Task: estimate the r2SCAN+rVV10 result for Cu$_{2}$HgGeTe$_{2}$Se$_{2}$ [C2] (at 300 K).
Answer: lattice contribution to the thermal conductivity parallel to a 1.7 W/(m·K), κ$_{L}$,b 1.9 W/(m·K) and phonon thermal conductivity parallel to c 1.9 W/(m·K)

Task: estimate the r2SCAN result for Ba$_{3}$HfZr$_{2}$O$_{9}$ [P$\bar{3}$m1] (at 600 K).
Answer: lattice contribution to the thermal conductivity 2.5 W/(m·K), κ$_{L}$ (isotopically pure) 2.5 W/(m·K), polycrystalline lattice thermal conductivity (100 nm grain size) 2.3 W/(m·K), lattice component of thermal diffusivity 0.94 mm²/s, C$_{V}$ per unit volume 2.66 MJ/(m³ K) and heat-capacity-weighted anharmonic phonon linewidth as a percentage of frequency 7.4

Q: What does r2SCAN give for Ba$_{2}$YNbO$_{6}$ [I4/m] (at 300 K)?
A: The lattice contribution to the thermal conductivity is 1.8 W/(m·K), the κ$_{L}$ (isotopically pure) is 1.8 W/(m·K), the polycrystalline lattice thermal conductivity (100 nm grain size) is 1.8 W/(m·K), the lattice component of thermal diffusivity is 0.80 mm²/s, the C$_{V}$ per unit volume is 2.29 MJ/(m³ K) and the heat-capacity-weighted anharmonic phonon linewidth as a percentage of frequency is 5.3.

Q: What does r2SCAN give for Ca2ZnO3 [Cmc21] (at 300 K)?
A: The lattice contribution to the thermal conductivity is 11 W/(m·K), the κ$_{L}$ (isotopically pure) is 12 W/(m·K), the polycrystalline lattice thermal conductivity (100 nm grain size) is 7.4 W/(m·K), the lattice component of thermal diffusivity is 4.9 mm²/s, the C$_{V}$ per unit volume is 2.33 MJ/(m³ K) and the heat-capacity-weighted anharmonic phonon linewidth as a percentage of frequency is 2.1.